First-principles data

formula, symmetry, method, result
Mg2ZnSn3O6, Cm, DFT-PBEsol, hole mass (harmonic mean over directions) 0.786 m_e
monoclinic Ti2ZrMoSe8, "C2/m, No. 12", r2SCAN+rVV10, computed band gap 0.0 eV